Computed values

LiKO (R3m) | PBEsol+D3(BJ) | theoretical electronic band gap: 1.92 eV
hexagonal Nb$_3$Ta$_4$ (P6/mmm) | HSE06 | theoretical electronic band gap: 0.00 eV